With HSE06 hybrid DFT, we obtain for orthorhombic TiMo5PtAl (space group Pmm2, no. 25) a DOS near EF (about ±0.4 eV) of 0.691 states/eV per atom.

With HSE03, we obtain for a carbon dopant on a nitrogen site in tetragonal CaRuBN (space group P4/nmm, no. 129) (substitution level 1/8) a DOS near EF (about ±0.4 eV) of 0.434 states/eV per atom.

Calculations on a molybdenum dopant on a niobium site in trigonal NbS (niobium(II) sulfide) (space group P-3m1, no. 164) (substitution level 1/18) with DFT (PBEsol) yield a DOS near EF (about ±0.4 eV) of 0.611 states/eV per atom.

Calculations on a copper dopant on a zinc site in hexagonal CaZnSi (space group P6_3/mmc, no. 194) (substitution level 1/8) with BEEF-vdW yield a DOS near EF (about ±0.4 eV) of 0.219 states/eV per atom.

Calculations on a silicon dopant on an aluminum site (site 1 of 2) in orthorhombic IrAl3 (space group Pnma, no. 62) (substitution level 1/24) with HSE06 hybrid DFT yield a DOS near EF (about ±0.4 eV) of 0.200 states/eV per atom.

Calculations on neutral manganese on the germanium site (site 1 of 3) in tetragonal La2Cu3MnGe4 (space group P-4m2, no. 115) (30-atom supercell) with HSE06 hybrid DFT yield a DOS near EF (about ±0.4 eV) of 0.234 states/eV per atom, a DOS spin polarization near EF of 18.52 %, a total spin moment per cell of 18.09 μB and a largest atomic spin magnetic moment of 4.411 μB.

With optPBE-vdW, we obtain for TaCoNiSi3 (space group R3m) a DOS near EF (about ±0.4 eV) of 0.268 states/eV per atom.

With HSE06 hybrid DFT, we obtain for a scandium dopant on a niobium site in tetragonal MgNbPd6 (space group P4/mmm, no. 123) (substitution level 1/4) a DOS near EF (about ±0.4 eV) of 0.404 states/eV per atom.

With r2SCAN meta-GGA, we obtain for a niobium dopant on a vanadium site (next to 4 Mo, 4 Pd and 6 V) in tetragonal V3Mo2Pd (space group P4/mmm, no. 123) (substitution level 1/12) a DOS near EF (about ±0.4 eV) of 0.893 states/eV per atom.

With r2SCAN+D3(BJ)-ATM, we obtain for a neutral copper monovacancy in tetragonal Pd6CuGa (space group P4/mmm, no. 123) (32-atom supercell) a DOS near EF (about ±0.4 eV) of 0.873 states/eV per atom.

Calculations on trigonal Ru6Pt (space group P-3m1, no. 164) with vdW-DF2 yield a DOS near EF (about ±0.4 eV) of 0.924 states/eV per atom.

Calculations on Co substituting for Ni in La2Ni2Ga (space group P4/mbm) (1 in 12) with HSE06 hybrid DFT yield a DOS near EF (about ±0.4 eV) of 0.541 states/eV per atom.